Calculated properties

When SbNiCl6 in R-3, rhombohedral (at 3 GPa) is calculated with SOGGA, the electronic DOS in a window of about ±0.2 eV centered on the Fermi energy is 0.350 states/eV per atom, the spin polarization near the Fermi level is -33.12 % and the highest spin moment of any atom is 1.166 Bohr magnetons.
We ran LDA on CoNi2Al in P4/mmm, tetragonal and found that its electronic DOS in a window of about ±0.2 eV centered on the Fermi energy is 1.123 states/eV per atom, its avg. Fermi velocity vF is 2.187 10⁵ m/s, its spin polarization near the Fermi level is -46.48 %, its highest spin moment of any atom is 0.988 Bohr magnetons, its MAE per atom (> 0 for easy axis) is 0.093 meV per atom and its magnetocrystalline anisotropy energy per unit volume (positive values favor an easy axis) is 1.417 MJ/m³.
When Ir2Ag3Cu2 in C2/m, monoclinic is calculated with r²SCAN, the electronic DOS in a window of about ±0.2 eV centered on the Fermi energy is 0.879 states/eV per atom.
We ran HSEsol on Nb4AlGeC2 in P-6m2, hexagonal and found that its electronic DOS in a window of about ±0.2 eV centered on the Fermi energy is 0.247 states/eV per atom, its arithmetic mean of the Voigt and Reuss shear moduli is 125.1 GPa, its Young's modulus (Voigt–Reuss–Hill average) is 313.0 GPa, its elastic stiffness constant C11 is 342.8 GPa, its elastic stiffness constant C12 is 115.3 GPa and its elastic stiffness constant C13 is 162.1 GPa.
We ran r²SCAN on CoPt2Cu2 in P-3m1, trigonal (on the lattice of CoNi2Cu2) and found that its electronic DOS in a window of about ±0.2 eV centered on the Fermi energy is 0.573 states/eV per atom, its spin polarization near the Fermi level is -53.65 % and its highest spin moment of any atom is 1.839 Bohr magnetons.
We ran r²SCAN on Y3In4Al2 in C2/m, monoclinic (remark: doubtful) and found that its electronic DOS in a window of about ±0.2 eV centered on the Fermi energy is 0.333 states/eV per atom.
When Au2SnBi in P-6m2, hexagonal is calculated with GGA-PBEsol (remark: doubtful: the average over energy may be far from the value at the Fermi level itself, and can even change the other way), the electronic DOS in a window of about ±0.2 eV centered on the Fermi energy is 0.403 states/eV per atom.
When AuInO2 in R-3m, rhombohedral is calculated with BLYP, the electronic DOS in a window of about ±0.2 eV centered on the Fermi energy is 0.165 states/eV per atom and the avg. Fermi velocity vF is 1.857 10⁵ m/s.
We ran PBEsol+SOC on YSi2 in I41/amd, tetragonal (on the lattice of USi2) and found that its electronic DOS in a window of about ±0.2 eV centered on the Fermi energy is 0.422 states/eV per atom.
We ran r²SCAN on CuAu-type NbIr (-0.8% biaxial strain in the (100) plane) and found that its electronic DOS in a window of about ±0.2 eV centered on the Fermi energy is 0.764 states/eV per atom, its avg. Fermi velocity vF is 6.457 10⁵ m/s, its total energy per atom referenced to zero strain is 3.544 meV per atom and its half-trace of the in-plane stress tensor (compression negative) is -4.306 GPa.
We ran r²SCAN+rVV10 on Hf4Pt3Co in Pm, monoclinic and found that its electronic DOS in a window of about ±0.2 eV centered on the Fermi energy is 0.536 states/eV per atom.
When BaCaTa2O6 in P4/mmm, tetragonal (on the lattice of BaSrTa2O6) is calculated with r²SCAN, the electronic DOS in a window of about ±0.2 eV centered on the Fermi energy is 0.246 states/eV per atom.
We ran GGA-PBEsol on La2Rh2PdSn3 in Amm2, orthorhombic and found that its electronic DOS in a window of about ±0.2 eV centered on the Fermi energy is 0.648 states/eV per atom.
When Sc2TiNbGe2 in P-4m2 (-1.5% biaxial strain in the (001) plane) is calculated with OFR2, the electronic DOS in a window of about ±0.2 eV centered on the Fermi energy is 0.837 states/eV per atom.
We ran r²SCAN on PuIr2Si2 in P4/nmm (+2.25% uniaxial strain along [110], other dimensions held) (remark: not the ground state) and found that its electronic DOS in a window of about ±0.2 eV centered on the Fermi energy is 0.748 states/eV per atom, its spin polarization near the Fermi level is 34.86 %, its highest spin moment of any atom is 4.860 Bohr magnetons, its total energy per atom referenced to zero strain is 7.231 meV per atom and its uniaxial tensile stress (negative in compression) is 5.797 GPa.
When Ti2Ag in I4/mmm, tetragonal (+1.5% uniaxial strain along [100], other dimensions held) is calculated with r²SCAN, the electronic DOS in a window of about ±0.2 eV centered on the Fermi energy is 0.575 states/eV per atom, the avg. Fermi velocity vF is 3.733 10⁵ m/s, the total energy per atom referenced to zero strain is 2.404 meV per atom and the uniaxial tensile stress (negative in compression) is 3.036 GPa.
We ran HSE on YbNiIn2 in Cmcm, orthorhombic and found that its electronic DOS in a window of about ±0.2 eV centered on the Fermi energy is 0.369 states/eV per atom.
We ran WC on Cr2B3 in Cmcm, orthorhombic (+3.6% shear strain between [100] and [001]) and found that its electronic DOS in a window of about ±0.2 eV centered on the Fermi energy is 0.636 states/eV per atom.
When Ir4In3Sn3 in P2/m, monoclinic is calculated with r²SCAN, the electronic DOS in a window of about ±0.2 eV centered on the Fermi energy is 0.338 states/eV per atom, the arithmetic mean of the Voigt and Reuss shear moduli is 55.73 GPa, the Young's modulus (Voigt–Reuss–Hill average) is 148.9 GPa, the νH is 0.336, the polycrystalline longitudinal sound velocity is 4.242 km/s and the vt (polycrystal) is 2.109 km/s.
We ran MS-B86bl on Ba2Ga3Ge in Imm2, orthorhombic and found that its electronic DOS in a window of about ±0.2 eV centered on the Fermi energy is 0.541 states/eV per atom.
When AgCu2I4 in P-42m, tetragonal is calculated with vdW-DF3-opt2, the electronic DOS in a window of about ±0.2 eV centered on the Fermi energy is 0.768 states/eV per atom.
We ran vdW-DF-C09 on Ga4N2PSb in R3m, rhombohedral (on the lattice of Al4N2PSb) and found that its electronic DOS in a window of about ±0.2 eV centered on the Fermi energy is 0.177 states/eV per atom.
When TiSi3VC5 in P3m1, trigonal (on the lattice of TiSi3TaC5) is calculated with r²SCAN, the electronic DOS in a window of about ±0.2 eV centered on the Fermi energy is 0.231 states/eV per atom, the spin polarization near the Fermi level is -35.43 % and the highest spin moment of any atom is 0.421 Bohr magnetons.
When EuSrTi2O6 in I-42m, tetragonal is calculated with PBEsol+SOC, the electronic DOS in a window of about ±0.2 eV centered on the Fermi energy is 0.828 states/eV per atom, the highest spin moment of any atom is 6.386 Bohr magnetons and the largest absolute orbital contribution to an atom's magnetic moment is 0.555 Bohr magnetons.